DFT-LDA run on Al₁₂W₂NbTi (I4/mmm, #139) finished: mean density of states in a window of roughly ±0.4 eV centred on EF = 0.332 states/eV per atom
r2SCAN meta-GGA run on WHf3Se8 (Pmm2), Bi substituting for Se (site 4 of 4), 1 in 16 finished: mean density of states in a window of roughly ±0.4 eV centred on EF = 0.449 states/eV per atom
PBE+D3(BJ) run on PbCdNa₂ (F4̄3m, #216), V_{Cd} (q = 0), 32-atom simulation cell finished: mean density of states in a window of roughly ±0.4 eV centred on EF = 0.246 states/eV per atom
DFT (PBE) run on TaWS3Te (P3m1) finished: mean density of states in a window of roughly ±0.4 eV centred on EF = 0.390 states/eV per atom
r2SCAN+D3(BJ) run on BaK (Pm3̄m, #221) finished: mean density of states in a window of roughly ±0.4 eV centred on EF = 1.407 states/eV per atom
DFT-LDA run on MoZrS₃Te (P3m1, #156), Te_{Mo} (q = 0), 24-atom simulation cell (remark: doubtful: the average over energy may be far from the value at the Fermi level itself, and can even change the other way) finished: mean density of states in a window of roughly ±0.4 eV centred on EF = 0.567 states/eV per atom
PBE+D3(BJ) run on WNbS₂Se₂ (P6̄m2, #187), Bi_{W}, 1-in-4 replacement finished: mean density of states in a window of roughly ±0.4 eV centred on EF = 0.512 states/eV per atom
r2SCAN meta-GGA run on In₂Ru (Fddd, #70) finished: mean density of states in a window of roughly ±0.4 eV centred on EF = 0.175 states/eV per atom
r2SCAN meta-GGA run on Nb₄ZrHf₃N₈ (P6̄m2, #187), V_{N} (q = 0) (next to 3 Hf and 3 Nb), 32-atom simulation cell finished: mean density of states in a window of roughly ±0.4 eV centred on EF = 0.369 states/eV per atom
DFT (PBE) run on InAlB₆P₄Sb₄ (Cm, #8) finished: mean density of states in a window of roughly ±0.4 eV centred on EF = 0.263 states/eV per atom, InB₃P₂Sb₂–AlB₃P₂Sb₂ mixing energy (Pm endmembers as reference) = 2.735 meV atom⁻¹
optB88-vdW run on VZr₃C₄ (Pm3̄m, #221), Mo_{V}, 1-in-4 replacement finished: mean density of states in a window of roughly ±0.4 eV centred on EF = 0.402 states/eV per atom
SCAN run on Si₅C₃ (P1, #1), V_{Si} (q = 0) (next to 4 C), 32-atom simulation cell finished: mean density of states in a window of roughly ±0.4 eV centred on EF = 0.092 states/eV per atom